With r²SCAN+rVV10 with HSE06 band edges, we obtain for BiOBr on ZrS2 a CBO (BiOBr − ZrS2) of 0.179 eV. With r²SCAN+rVV10 with HSE06 band edges, we obtain for a Mo0.5W0.5Se2/WSTe heterobilayer a CBO (Mo0.5W0.5Se2 − WSTe) of -0.630 eV. With r²SCAN+rVV10 with HSE06 band edges, we obtain for a ZrSe2/WSe2 heterobilayer a CBO (ZrSe2 − WSe2) of -1.36 eV. Calculations on an YOBr/BiOI heterobilayer with r²SCAN+rVV10 with HSE06 band edges yield a CBO (YOBr − BiOI) of 2.70 eV. Calculations on a BiOCl/GeS heterobilayer with r²SCAN+rVV10 with HSE06 band edges yield a CBO (BiOCl − GeS) of -1.56 eV. Calculations on BiClTe on BiOI with r²SCAN+rVV10 with HSE06 band edges yield a CBO (BiClTe − BiOI) of 0.402 eV. With r²SCAN+rVV10 with HSE06 band edges, we obtain for LaOI on ZrSSe a CBO (LaOI − ZrSSe) of 2.45 eV. Calculations on a MoSTe/Mo0.75W0.25S2 heterobilayer with r²SCAN+rVV10 with HSE06 band edges yield a CBO (MoSTe − Mo0.75W0.25S2) of 0.771 eV.